Calculated properties

the reaction Al(N(CH3)2)2I* → Al(N(CH3)2)2* + I* on Al/Cu-terminated θ-CuAl2(101) | rev-vdW-DF2 (remark: this method puts whole depositions too far uphill) | reaction energy (each species adsorbed separately) 0.22 eV
Si-O bond breaking by HF2⁻(aq) in SiO2 modeled as a SiF3-OSiH3 cluster, with 6 extra explicit water molecules and 1 M etchant, via an associative route | ωB97M-V/SMD//B3LYP-D4 (remark: this method missed its lab check; in ωB97M-V/SMD it lies below a neighboring minimum, so is no barrier from that side) | Gibbs energy of the third transition state relative to the separated reactants (H transfer, 25 °C) -41.2 kJ/mol
gas-phase reaction NbCp(CO)4 → NbCp(CO)3 + CO | PBE0-D3(BJ) (remark: not checked against measurements; a ground state's spin is unsure) | reaction entropy at 298 K and 1 bar 182 J/(mol K)
H-covered Si(100)-(2×1) at 1 ML (one H per dimer atom), reaction Si-H* + Cu(hfac)2 → Si-Cu(hfac)* + Hhfac (ligand exchange on a hydrogen-ended surface), cell cross-section 1.18 nm² parallel to the surface | RPBE//r²SCAN+rVV10 (remark: not checked against measurements; crowded by its periodic images) | activation barrier (from the adsorbed state) 1.20 eV | transition-state energy (relative to the separated reactants) 1.81 eV | reverse barrier (from the adsorbed products) 0.87 eV
cassiterite (SnO2), nearest-neighbor V_Sn–Sb_Sn pair, charge -2, spin 1/2, about C1 symmetry, nucleus: Sb with 6 O at 1.88 to 2.07 Å, part of the defect, 5.11 Å from the atom with the most spin | DD-PBE0 on HSE06 geometries (remark: not fully relaxed; the isotropic part lacks core polarization) | isotropic ¹²¹Sb hyperfine coupling a -0.84 MHz | axial ¹²¹Sb hyperfine coupling b (A∥ = a + 2b) 0.15 MHz
TiC (space group Fm-3m), vacancy-mediated migration of osmium, C-site species + V_C pair, chemical-potential range cut off by elemental precipitation or spontaneous vacancies, stability against other compounds not imposed | PBEsol on r²SCAN geometries (remark: the same calculation in r2SCAN missed its lab check; an upper bound; diffusion in real samples may be far faster) | activation energy of diffusion with equilibrium vacancies (Ti-rich) 0.99 eV | activation energy of diffusion with equilibrium vacancies (C-rich) 1.66 eV
2H-AlN, nearest-neighbor Y_Al–B_Al pair, +1 charge state, S = 1/2, symmetry close to Cs | r²SCAN on HSE06 geometries | net spin on all the Al atoms 0.00 electrons | net spin on all the B atoms 0.00 electrons | net spin on all the N atoms 1.00 electrons | net spin on all the Y atoms 0.00 electrons
Ru/o-HfO2/Ru stack in short circuit ((111)-oriented Pca2_1 film, (0001)-oriented metal), 6 cation planes thick, hcp Ru strained to fit the film, abrupt single-domain model, polarization counted from cubic fluorite, with 1/2 O removed and 1/2 N added for each outermost cation at its top interface, at the top electrode | LDA on r²SCAN+rVV10 geometries (remark: the same calculation in r2SCAN+rVV10 missed its lab check; includes any change in the interface's bonding) | change in the electron barrier on polarization switching (pointing away from the electrode minus toward it) 0.11 eV
a-Ga-Zn-O (cation ratio Ga:Zn = 2:1), O atom (bonded to 1 Ga and 2 Zn; 2.45 Å from the defect) at an O vacancy with one H 2.0 Å away (charge -1; as H on metal; the missing O was bonded to 2 Ga and 2 Zn; the metals nearest to the vacant site are Ga at 1.5 Å, Zn at 1.6 Å, Ga at 2.0 Å, Zn at 2.7 Å and Zn at 2.8 Å) | HSE06 on r²SCAN geometries (remark: such values missed their lab check; a learned potential made the glass; metals trap two of the electrons) | quadrupole coupling C_Q of ¹⁷O 3.62 MHz
reaction Rh(acac)(cod)* → Rh(cyclo[CCH2CH2CHCHCH2CH2CH])(acac)* + H* on Rh(211) precovered with 7.9 O per nm², 1.78 nm² cell, acac: acetylacetonate, cod: 1,5-cyclooctadiene | rev-vdW-DF2 (remark: this method missed its lab check on clean surfaces' barriers; the surface itself rearranges) | activation barrier from the adsorbed reactant 1.03 eV
α-quartz SiO2, nearest-neighbor Ga_Si–Ga_Si pair, global-minimum configuration found for each charge state | HSE06 hybrid DFT (remark: not checked against measurements) | change in formation energy at a hydrostatic volume change of -1.5% (charge 0) 78 meV | change in formation energy at a hydrostatic volume change of +1.5% (charge 0) -76 meV | change in formation energy at -2% biaxial strain in the (001) plane (charge 0) 275 meV | change in formation energy at +2% biaxial strain in the (001) plane (charge 0) -280 meV | change in formation energy at -1% strain under uniaxial stress along [100] in the most favourable orientation (charge 0) 27 meV | change in formation energy at +1% strain under uniaxial stress along [100] in the most favourable orientation (charge 0) -94 meV
Si0.5Ge0.5(100) surface with OH bound to the Si atom and H to the Ge atom of each dimer, on alternating sides of the row, F atom (in F6Mo; bonded to Mo; accepting an H bond from O; one of 5 alike) of reacted MoF6 (split into F5Mo (on Ge) and F (on Si)), θ = 0.82 nm⁻² | HSE06 ΔSCF on r²SCAN+rVV10 geometries (remark: its lab check passed, but had no case like this; one random arrangement of the alloy; other products may be lower; less sure, as electrons probably drifted into a level that the hole pulls down) | core-level F 1s binding energy (from the vacuum level of the adsorbate-free surface, calibrated to one measured line) 689.06 eV
monoclinic HfO2 (space group P21/c), Re on Hf's site, charge +2, spin 1/2, about C1 symmetry, nucleus: Re with 7 O at 1.86 to 2.20 Å, part of the defect and with the most spin | r²SCAN on HSE06 geometries (remark: transition-metal guests' couplings missed their lab check; the orbital term is left out, and may be large) | axial ¹⁸⁷Re hyperfine coupling b (A∥ = a + 2b) 218 MHz
bixbyite In2O3 (space group Ia-3), Mo on In's site next to N on O's site, charge +1, C1 symmetry, local vibrational mode: the 2nd highest of 2, in a phonon gap | RPBE at r²SCAN's lattice (remark: its lab check passed, but had no case like this; may lie within the host's longitudinal optical band) | harmonic wavenumber 272 cm-1
unfunctionalized GaN(10-10), ordered monolayer of the thiol C12H23F3S (R-SH → RS* + H*, R = 12,12,12-trifluorododecyl, H* on a surface anion), surface density 3.04 molecules per nm², 1 in each cell | BEEF-vdW on rev-vdW-DF2 geometries (remark: this kind of calculation missed its lab check; such changes were mostly too negative) | change in work function on coating (the step in the vacuum level, with no band bending) 0.75 eV
deposition reaction Co(CH2CHCH2)(CO)3 + 3 HCOOH → Co + 9 CO + 11/2 H2 (solid Co, all other species gaseous) | r²SCAN+rVV10//rev-vdW-DF2 (remark: this method missed its lab check, putting depositions too far uphill) | electronic reaction energy 10.45 eV | reaction free energy with each gas at 1 bar (200 °C) 2.04 eV | reaction free energy with each gas at 1 bar (300 °C) 0.61 eV | reaction free energy with each gas at 1 bar (400 °C) -0.83 eV
Al4Sb3As (space group P-43m), interstitial Zn, an ordered alloy | G0W0@r²SCAN + r²SCAN+rVV10 relaxation energies (remark: a charge may not be stable; a lower state may be missing; spin-orbit coupling matters here, and is left out; not converged with the cell's size; not checked against measurements) | transition level above valence band (+2/+1) 0.33 eV
antipolar Pbca polymorph of ZrO2 co-substituted with lanthanum (3.12% of metal sites) and scandium (3.12% of metal sites) and compensated by oxygen vacancies (1.56% of oxygen sites), cell and ions relaxed to zero stress, single Zr30LaScO63 SQS cell | DFT (PBEsol) (remark: not checked against measurements) | energy relative to the polar Pca21 phase -10.1 meV per formula unit
amorphous In-Ga-Zn oxide (In:Ga:Zn = 4:2:3), O atom (bonded to 3 In and 1 Zn; 2.67 Å from the defect) at an O vacancy with one H 3.4 Å away (charge -1; as H on metal; the missing O was bonded to 1 In, 1 Ga and 2 Zn; the metals nearest to the vacant site are In at 1.4 Å, In at 2.1 Å, In at 2.1 Å, Zn at 3.0 Å and Ga at 3.4 Å) | r2SCAN meta-GGA (remark: not checked against measurements; a learned potential made the glass; metals trap two of the electrons, and in HSE06 such forms are almost never as stable as charge +1; without the cell's charged background, about 0.2 eV higher per unit of positive charge; with the core hole its sign may differ) | initial-state O 1s binding-energy shift (relative to its element's mean in the defect-free film) -0.26 eV | initial-state O 1s binding-energy shift (relative to the same atom without the defect) 0.09 eV
bimolecular gas-phase exchange NbI5 + Al(C2H5)3 → Nb(C2H5)I4 + Al(C2H5)2I | transition-state theory with Eckart tunneling on ωB97M-V//ωB97X-D3(BJ) (remark: not checked against measurements; one step's saddle wasn't found in DFT; overstated, as the saddle lies below the reactants) | log10 of the reaction probability per collision (100 °C, high-pressure limit) -3.4 | log10 of the reaction probability per collision (200 °C, high-pressure limit) -4.2 | log10 of the reaction probability per collision (300 °C, high-pressure limit) -4.7 | log10 of the reaction probability per collision (400 °C, high-pressure limit) -5.0
gaseous CrO2Br, name: bromodioxochromium | binary-encounter-Bethe (BEB) theory on G0W0 levels//ωB97X-D3(BJ) (remark: not checked against measurements) | peak total electron-impact ionization cross section 10.0 Å² | electron energy at the peak of the ionization cross section 84 eV
3C-SiC (space group F-43m), nearest-neighbor O_C–B_C pair, 3C polytype, charge +1, Cs symmetry, local vibrational mode: the only one, mainly a stretch of Si-B | r2SCAN meta-GGA (remark: may lie within the host's longitudinal optical band) | harmonic wavenumber 975 cm-1 | harmonic wavenumber (¹⁰B in place of ¹¹B at the defect's B) 1007 cm-1
the reactant complex of the gas-phase oxidative addition CoH(PF3)3 + SiH2Cl2 → CoH2(SiHCl2)(PF3)3, singlet | ωB97M-V//ωB97X-D3(BJ) (remark: not checked against measurements) | enthalpy at 298 K relative to the separated reactants -59.5 kJ/mol
decomposition of Si2H6* to SiH3SiH2* + H* over silicon-terminated tetragonal MoSi2(112) with preadsorbed oxygen (7.3 atoms/nm²), 1.24 nm² of surface per periodic cell | harmonic transition-state theory on optB88-vdW//rev-vdW-DF2 (remark: the same calculation in rev-vdW-DF2 missed its lab check on clean surfaces' barriers; the surface itself rearranges; the layer rearranges into a lower form than its reference; counts from the reactant's rearranged layer; may include a further rebuilding of the surface; a lower path may have been missed) | log10 of the backward rate constant in s⁻¹ (300 °C, per site at unit coverages) 6.4
gaseous SiH2(N(CH3)2)(NHN(CH3)2) | ωB97X-D3(BJ) | dipole moment 2.01 D
MgF2 (space group P42/mnm), rutile-type structure, in tension along [110], other stresses relaxed | RPBE (remark: not checked against measurements; in r2SCAN an instability sets in before the peak) | engineering tensile strain at the peak stress 13.8 %
Ir(111)-(2×2) with 0.25 ML of O in fcc sites, N atom (bonded to H and 2 C, and to Ir of the surface; donating an H bond to O) of intact adsorbed HNEt2, θ = 0.98 nm⁻² | r²SCAN ΔSCF on r²SCAN+rVV10 geometries (remark: not checked against measurements) | core-level N 1s binding-energy shift (relative to N bonded to H and 2 C in gaseous HNEt2, after adding the adsorbate-free surface's work function) 0.56 eV | initial-state part of the N 1s shift (relative to N bonded to H and 2 C in gaseous HNEt2, after adding the adsorbate-free surface's work function) 3.51 eV | final-state (screening) part of the N 1s shift (relative to N bonded to H and 2 C in gaseous HNEt2, after adding the adsorbate-free surface's work function) -2.95 eV
ligand exchange between [Hf(C2H4NO2)(OH)5]²⁻ and C2H5NO2 in water (yielding [Hf(C2H4NO2)2(OH)4]²⁻ + H2O), ligand, in any protonation state: glycinate | r²SCAN-D4/SMD//B3LYP-D4 with 12 explicit outer waters (remark: not checked against measurements, and ωB97M-V/SMD's mean absolute error on binding constants is 2.5 log units) | log10 of the equilibrium constant at 25 °C -1.8
W (space group Im-3m), C_i-O_i defect pair, supercell of 108 sites, d(C–O) = 2.51 Å, 2 host neighbors in common, CN(C–W) = 6, CN(O–W) = 4 | PBEsol on rescaled r²SCAN geometries (remark: not checked against measurements; the interaction reaches far, so further shells and periodic images may matter) | binding energy (positive if they attract) 0.508 eV
rock salt MgO, nearest-neighbor Li_Mg–B_Mg pair, charge 0, Cs symmetry, local vibrational mode: the 4th highest of 4 | r2SCAN meta-GGA (remark: its lab check passed, but had no case like this) | isotope shift of the harmonic wavenumber (¹⁰B in place of ¹¹B at the defect's B) 20.9 cm-1
amorphous InGaZnO4 with 6.9 OH/nm², band of the Ga-O stretch of O bonded to Ga and W (one mode per cell) at the reacting site before the step O-WF5* + H2O → O-WF4(OH)* + HF (earlier: WF6 binds at O-H and loses F as HF), cell covering 1.2 square nanometres | r²SCAN+rVV10 (remark: one small patch, and a learned potential made the glass) | mean length of the stretching bonds 1.900 Å | Cartesian force constant between the bond's two atoms (along the bond) 7.2 eV/Å²
SiO2 on the (0001) and (000-1) surfaces of 4H-SiC, Si atom (bonded to 1 O at 1.64 Å, 2 C at 1.90 to 1.98 Å and 1 Si at 2.40 Å; 1.9 Å from the defect's centre; 0.6 Å into the 4H-SiC from the interface at the Si face (0001) of 4H-SiC) at a C vacancy (charge -2; 1.3 Å into the 4H-SiC from the interface at the Si face (0001) of 4H-SiC) in a stack | HSE06 hybrid DFT (remark: one small model of the interface) | intrinsic-atomic-orbital (IAO) charge of Si (ground state) 0.88 e